First-principles data

Task: estimate the r2SCAN+rVV10 result for C10H8O6Zn (C2/c).
Answer: me* 4.60 mₑ

Task: estimate the r²SCAN result for BaHgP2O7 (P-1).
Answer: me* 0.66 mₑ

Task: estimate the r2SCAN+rVV10 result for RbFeS2 (No. 15).
Answer: me* 4.70 mₑ

Task: estimate the r²SCAN result for CaCuGe2O6 (No. 15).
Answer: me* 6.20 mₑ

Q: What does r2SCAN+U give for Ti2V(PO4)3 (No. 167)?
A: The me* is 8.60 mₑ.

Task: estimate the r2SCAN+U result for Mn3Cr4CmO12 (No. 204).
Answer: me* 4.60 mₑ

Task: estimate the r2SCAN+rVV10 result for C2PCl9 (No. 166).
Answer: me* 2.00 mₑ

Task: estimate the r2SCAN+U result for Sc7V9O24 (No. 1).
Answer: me* 25.00 mₑ

Task: estimate the r2SCAN+rVV10 result for KNaTaCl6 (No. 163).
Answer: me* 5.60 mₑ

Q: What does r²SCAN give for KNaThF6 (No. 147)?
A: The me* is 11.00 mₑ.

Task: estimate the r²SCAN result for 6H-perovskite Ba3InRu2O9.
Answer: me* 18.00 mₑ

Task: estimate the r2SCAN+rVV10 result for Rb3Y2ScTe6 (C2/m).
Answer: me* 0.61 mₑ

Q: What does r2SCAN+U give for rodolicoite (iron phosphate)?
A: The me* is 22.00 mₑ.

Q: What does r²SCAN give for Na7Ga2P5 (P21/m)?
A: The me* is 0.48 mₑ.

Task: estimate the r2SCAN+rVV10 result for BiThNSe2 (P4/nmm).
Answer: me* 0.19 mₑ

Task: estimate the r²SCAN result for Na3Li3In2F12 (No. 230).
Answer: me* 0.67 mₑ

Task: estimate the r2SCAN+rVV10 result for Sr3Te2S (No. 139).
Answer: me* 0.38 mₑ

Q: What does r2SCAN+rVV10 give for Cd2(C4O4)(OH)2 (No. 61)?
A: The me* is 0.54 mₑ.

Q: What does r2SCAN+rVV10 give for InICl2 (No. 12)?
A: The me* is 1.10 mₑ.

Task: estimate the r2SCAN+U result for CoMoO3(SeO3)·H2O (No. 2).
Answer: me* 16.00 mₑ

Task: estimate the r2SCAN+rVV10 result for RbPSe6 (No. 29).
Answer: me* 2.90 mₑ

Q: What does r²SCAN give for KAu(N3)4 (No. 15)?
A: The me* is 3.80 mₑ.

Task: estimate the r2SCAN+rVV10 result for RbTl2CdCl5 (Immm).
Answer: me* 0.39 mₑ

Task: estimate the r2SCAN+rVV10 result for diboron tetrafluoride (B2F4) (No. 14).
Answer: me* 2.40 mₑ

Q: What does r2SCAN+U give for Fr2UI6 (No. 225)?
A: The me* is 11.00 mₑ.

Q: What does r2SCAN+rVV10 give for C4H12O10Sr (No. 2)?
A: The me* is 5.70 mₑ.

Task: estimate the r2SCAN+U result for manganese(II) arsenate (Mn3(AsO4)2) (No. 14).
Answer: me* 0.39 mₑ

Q: What does r²SCAN give for LaPaN2Te (I4mm)?
A: The me* is 1.50 mₑ.

Q: What does r2SCAN+U give for BaCo(SeO3)2 (No. 62)?
A: The me* is 3.20 mₑ.

Task: estimate the r²SCAN result for NaAlSi3O8 (No. 7).
Answer: me* 0.51 mₑ

Q: What does r²SCAN give for SrCdF4 (No. 88)?
A: The me* is 0.54 mₑ.

Task: estimate the r²SCAN result for Ca2AcNbN4 (No. 31).
Answer: me* 0.73 mₑ